DFT results

PtAgCu2 (space group R3m) by PBEsol => density of states within about 0.2 eV of the Fermi level 0.342 states/eV per atom, mean Fermi velocity 8.763 10⁵ m/s, Drude plasma energy (mean over directions) 7.192 eV, Drude plasma energy (in the basal plane) 7.645 eV, Drude plasma energy (along c) 6.188 eV, resistivity times mean free path, ρλ (mean over directions) 8.644 10⁻¹⁶ Ω m²
Hf₂NbTi₂C₅ (space group R3m, no. 160), +1.5% biaxial strain in (0001), no Poisson relaxation by MACE-MPA-0 (machine-learned potential) => energy relative to the unstrained cell 9.776 meV/atom, mean in-plane stress, positive in tension 8.882 GPa